compound & symmetry & case & functional & result \\
\hline
InSc & P4/mmm, no. 123 & neutral indium vacancy, 32-atom cell, Sc-rich growth conditions & r2SCAN & formation energy E_f 1.12 eV \\
Ba3SrCa2 & P4/mmm & - & HSE06 & density of states within about 0.2 eV of the Fermi energy 1.194 states/eV per atom \\